Relaxed structures from a DFT study of a free-standing (001) film of 8 cation layers cut from polar orthorhombic (Pca21) Hf0.5Zr0.5O2; polar axis c, Hf and Zr in alternate planes, in-plane lattice relaxed, with areas as cut, bare, faces named by its polarization as cut

They can include metastable forms, forms that only their symmetry keeps from distorting, and reference structures, such as a clean host or a free molecule. Many lattices were held, and may come from another functional. Learned potentials proposed many of the starting structures, and made any amorphous part.

A film (8 Hf, 32 O and 8 Zr atoms), relaxed in r2SCAN+rVV10 with the lattice free:
48
Lattice="5.101 0.0975 0 0.0998 5.1234 0 0 0 34.7" pbc="T T F"
O 4.073 3.755 7.02
O 1.309 1.069 7.266
Hf 2.857 4.958 7.989
Zr 0.117 2.395 8.144
O 1.576 3.665 8.731
O 3.653 1.348 9.077
O 3.985 3.969 9.64
O 0.913 1.519 10.032
Zr 2.51 2.773 10.522
Hf 4.749 0.278 10.881
O 1.298 4.099 11.388
O 3.19 1.301 11.852
O 3.695 3.859 12.219
O 0.483 0.988 12.705
Hf 2.181 4.925 13.178
Zr 4.373 2.417 13.582
O 0.9 3.559 13.987
O 2.792 1.291 14.528
O 3.262 3.928 14.863
O 0.048 1.566 15.423
Zr 1.692 2.8 15.814
Hf 3.872 0.281 16.222
O 0.486 4.151 16.661
O 2.332 1.336 17.21
O 2.871 3.887 17.489
O 4.716 1.072 18.039
Hf 1.331 4.942 18.478
Zr 3.51 2.423 18.886
O 5.154 3.657 19.277
O 1.94 1.294 19.837
O 2.411 3.932 20.172
O 4.303 1.664 20.713
Zr 0.83 2.806 21.118
Hf 3.022 0.298 21.522
O 4.72 4.236 21.995
O 1.507 1.364 22.481
O 2.012 3.922 22.847
O 3.904 1.123 23.312
Hf 0.454 4.945 23.819
Zr 2.693 2.45 24.178
O 4.29 3.703 24.668
O 1.218 1.254 25.06
O 1.55 3.875 25.623
O 3.627 1.558 25.97
Zr 5.086 2.828 26.556
Hf 2.346 0.265 26.711
O 3.894 4.154 27.434
O 1.13 1.468 27.681
